Chevrel-phase Mo3Te4 (temperature: 300) was studied in Boltzmann equation in PET-MAD, on a structure that the potential relaxed and DFT didn't (remark: without scattering by electrons; metallic, and in good metals electrons carry most of the heat; the lattice part leaves out scattering by electrons, so may be too high), where its lattice thermal conductivity along b at 300 K by the Boltzmann equation in a learned potential equals 2.82 W/(m K) and its lattice thermal conductivity along c at 300 K by the Boltzmann equation in a learned potential equals 3.35 W/(m K).